Computed values

Lu2AlGaW2O12 in P-3 was studied in r2SCAN, where its enthalpy of formation equals -2.77 eV/atom. Within r²SCAN-L, Cd3ZnSe3Te in P3m1 is found to have an enthalpy of formation of -0.67 eV/atom. hexagonal Zn$_3$Pt$_2$Sr in #191 was studied in SevenNet-l3i5 (machine-learned potential), where its enthalpy of formation equals -0.64 eV/atom. Within r2SCAN, Hf4GaSi in I422 is found to have an enthalpy of formation of -0.63 eV/atom.